Calculated properties

Crystal; Space group; Functional; Remark; Result
WPtCu; P-6m2; PBEsol; doubtful: the k-mesh, or the interpolation on it, may be too coarse; phonon-limited resistivity at 300 K 15.3 μΩ cm
orthorhombic SrAu2AlSn; Imm2, #44; HSE06; -; energy of formation -0.55 eV/atom